Simulation summary

Q: What does MACE-MPA-0 (machine-learned potential) give for SrPdSb in P-6m2?
A: The bulk modulus K is 49 GPa.

Task: estimate the rigid-ion Morse (force field) result for BaMg4O5 in #12.
Answer: bulk modulus K 95 GPa